1. TiTaNiAu in P4mm: HSE06 calculated band gap 0.00 eV
2. Pd$_{2}$Cl$_{5}$F$_{3}$ in Cm, ε$_{biax}$ = -3.6% in the (001) plane: PBE0 calculated band gap 2.03 eV
3. NbZr$_{3}$C$_{4}$ in Pmmm: HISS calculated band gap 0.00 eV
4. Ga$_{2}$BN$_{2}$P in Imm2, +2% [001] uniaxial strain, lateral dimensions fixed: HSEsol calculated band gap 2.00 eV
5. Ba3NAs in P63/mmc: HISS calculated band gap 1.79 eV
6. Ni$_{2}$Co$_{3}$Pd in P-6m2, ε$_{biax}$ = -0.5% in the (11-20) plane: HSE06 (remark: doubtful: the cell isn't fully relaxed) calculated band gap 0.00 eV
7. CaLuS$_{2}$ in P4/mmm: HSE12s calculated band gap 0.00 eV
8. reidite (zirconium silicate) in I4$_{1}$/a, ε$_{biax}$ = +0.8% in the (001) plane: PBEsol calculated band gap 4.20 eV [observed: unstrained ZrSiO4 (phase not stated): band gap 6.5 eV (approximate)]
9. YTi$_{2}$Ru$_{3}$ in P4/mmm: r²SCAN calculated band gap 0.00 eV
10. Hf$_{2}$PdSb$_{3}$ in P-4m2: WC calculated band gap 0.00 eV
11. SrGa$_{2}$S$_{2}$Se$_{2}$ in Cccm: HSE12 calculated band gap 3.57 eV
12. InGa$_{2}$P$_{2}$As in I-4m2, at p = 1.5 GPa: vdW-DF3-opt2 calculated band gap 0.60 eV